Formula & Method & Remark & Mass per unit volume [g/cm3] & Elastic modulus [GPa] & Mean cationic coordination number ⟨CN⟩ & Average bond length [Å] & Formation energy per atom [eV per atom] \\
\hline
75.8HfO2·24.2Nb2O5 glass & r2SCAN+rVV10 & a learned potential made the glass & 7.200 & 106 & 6.19 & 2.061 & -3.35 \\